When hexagonal Ho$_2$Fe$_6$BC$_3$ in P-6m2 is calculated with DFT-PBEsol, the net moment is 0.76 μB per atom.
When the (100) tetragonal FeCoGa surface in I4mm (film 7.1 angstroms in thickness) is calculated with BEEF-vdW, the work function is 4.37 eV.
We ran HSE03 on monoclinic CsSbF$_4$ (cesium tetrafluoroantimonate(III)) in C2 and found that its calculated band gap is 5.46 eV.
We ran DFT-PBEsol on the (010) monoclinic Hf$_3$Se$_4$ surface in C2/m (film 8.9 angstroms in thickness) and found that its surface energy is 0.92 J/m².
When tetragonal Ta$_2$Co$_3$Al$_3$ in P-4m2 is calculated with DFT-PBEsol, the lattice constant a is 3.728 Å and the lattice constant c is 7.740 Å.
We ran PBEsol+DMFT on a N-on-O substitution (next to 2 H) in monoclinic H$_2$FePO$_5$ in C2/c (with 5% nitrogen) (remark: not the ground state) and found that its largest lasting moment of a d shell in the paramagnet is 4.723 μB and its largest instantaneous moment of a d shell is 4.748 μB.
When a Ti-on-Mn substitution in tetragonal MnB (manganese monoboride) in I4$_1$/amd (1-in-16 replacement) is calculated with r2SCAN+rVV10 (remark: doubtful: it includes the strain energy of another functional's geometry), the substitution energy is -0.32 eV.
When a Co-on-Ni substitution in rhombohedral Ca$_2$Rh$_3$Ni in R-3m (1-in-4 replacement) is calculated with DFT-PBEsol, the substitution energy is 0.54 eV.
When a N-on-S substitution (site 3 of 5) in triclinic Rb$_4$In$_2$S$_5$ in P-1 (with 10% nitrogen) is calculated with PBEsol+D3(BJ), the calculated gap between filled and empty levels is 0.490 eV.
When 2H-TaSe2 in P63/mmc is calculated with DFT (LDA), the density of states within about 0.4 eV of the Fermi level is 0.672 states/eV per atom.
When the (100) CrB-type LaGa surface in Cmcm (film 4.5 angstroms in thickness) is calculated with DFT-r2SCAN, the work function is 2.67 eV.
In experiments on bulk Po (β, simple rhombohedral, R-3m), the band gap is 0 eV (metallic, no gap). We ran HSE12 on the (11-20) surface of Po in R-3m (11.9 Å film) and found that its calculated band gap is 0.00 eV.
We ran DFT-r2SCAN on the (110) surface of PtGaAl4 in I41/amd (8.4 Å film) and found that its surface energy is 1.35 J/m².
We ran r2SCANh on a neutral Cr monovacancy (site 2 of 2) in monoclinic Cr$_3$Mn$_3$O$_8$ in C2/m (28-atom simulation cell) (remark: not the ground state) and found that its net spin moment of the cell is 40 μB and its largest spin moment on one atom is 4.165 μB.
We ran DFT (LDA) on a F-on-O substitution (next to 2 Li and 1 Ta) in orthorhombic LiTaO$_3$ (lithium tantalate) in Cmcm (1-in-18 replacement) (remark: doubtful: it includes the strain energy of another functional's geometry) and found that its substitution energy is 1.21 eV.
When a N-on-O substitution (site 5 of 7) in monoclinic LaTi$_3$O$_7$ in P2$_1$/m (1-in-28 replacement) is calculated with DFT-r2SCAN (remark: doubtful: a missing or small moment may come from starting with too little spin, or none), the substitution energy is 2.67 eV.
We ran r2SCAN+rVV10 on a neutral Ni-on-In antisite in PdNiAuIn in Pmmm (32-atom cell, from the pure elements) and found that its defect formation energy is 1.83 eV.
Experiment gives undoped Ca2Nb2O7 (phase not stated) a band gap of 4.3 eV (powder). We ran GAM on a Cu-on-Ca substitution in cubic pyrochlore calcium pyroniobate (1-in-8 replacement) and found that its calculated widest gap near the Fermi level is 1.292 eV and its calculated gap between filled and empty levels is 0.000 eV.
When monoclinic LaAlSiO$_5$ in C2/c is calculated with DFT-PBEsol, the highest zone-centre vibration of the computed cell is 934.0 cm⁻¹.
We ran r2SCAN+rVV10 on a neutral Pd monovacancy in tetragonal Mn$_3$Pd$_4$Zn in I4/mmm (32-atom simulation cell) and found that its density of states within about 0.4 eV of the Fermi level is 0.312 states/eV per atom, its net spin moment of the cell is 0.028 μB and its largest spin moment on one atom is 4.267 μB.
We ran AM05 on hexagonal CaPtSn in P-62m and found that its density of states within about 0.2 eV of the Fermi level is 0.432 states/eV per atom.
When cubic MgZrNi$_2$ in Fm-3m is calculated with DFT-HSE06, the calculated band gap is 0.00 eV.
When a Si-on-O substitution (next to 1 In and 2 Ta) in wolframite indium tantalate (1-in-16 replacement) is calculated with DFT-HSE06, the substitution energy is 7.83 eV.
We ran DFT-HSE06 on the (110) cubic NiAlP surface in F-43m (film 3.8 angstroms in thickness) and found that its calculated band gap is 0.00 eV.
When an ultrathin sheet of monoclinic CrSeI in P2$_1$/m (1-layer slab) is calculated with DFT-HSE06, the calculated band gap is 1.61 eV.
When the (0001) trigonal Fe$_2$Ga$_3$ surface in P-3m1 (film 14.6 angstroms in thickness) is calculated with DFT-HSE06 (remark: doubtful: it includes the strain energy of another functional's geometry), the surface energy is 1.61 J/m².
When the (100) orthorhombic Si$_2$CGe surface in Fmm2 (film 5.2 angstroms in thickness) is calculated with DFT-HSE06, the calculated band gap is 0.74 eV.
We ran DFT-HSE06 on tetragonal Cs$_2$CdF$_4$ in I4/mmm and found that its mean electron mass is 0.47 electron masses.
When the (10-10) hexagonal HfCoAl surface in P-62m (film 17.7 angstroms in thickness) is calculated with DFT (LDA) (remark: doubtful: it includes the strain energy of another functional's geometry), the surface energy is 2.66 J/m².
We ran DFT-HSE06 on the (010) surface of SrCuCo2F8 in Cmmm (10.8 Å film) and found that its electron affinity is 4.87 eV.
We ran DFT-PBEsol on a Ta-on-vanadium substitution in cubic TiV$_4$W in F-43m (1-in-16 replacement) and found that its substitution energy is 0.51 eV.
When orthorhombic ZrNiSi$_2$ in Cmcm is calculated with HISS, the density of states within about 0.4 eV of the Fermi level is 0.171 states/eV per atom.